* gaseous Mg(iPr)2, name: diisopropylmagnesium: ωB97X-D3(BJ) centre-to-ligand Mg–C distance 2.106 Å, C–Mg–C valence angle 178 deg